Compound, Case, Functional, Remark, Result
gas-phase dissociative ionization e⁻ + Nb(O)HEt2 → Nb(O)Et2 + H⁺ + 2 e⁻, -, PBE0-D3(BJ)//ωB97X-D3(BJ), not checked against measurements, thermochemical reaction threshold ΔE(0 K) 16.55 eV
reaction Ru(PhEt)(chd)* → Ru(cyclo[C(CHCH3)CHCHCHCHCH])(chd)* + H* on Ru(10-11), "PhEt: ethylbenzene, chd: 1,3-cyclohexadiene", harmonic transition-state theory on optB88-vdW//rev-vdW-DF2, "the same calculation in rev-vdW-DF2 missed its lab check on barriers; an adsorbate's ring lies on the surface, and has nearly left its metal", log10 of the reverse reaction rate per site in s⁻¹ at unit coverages and 300 °C -20.3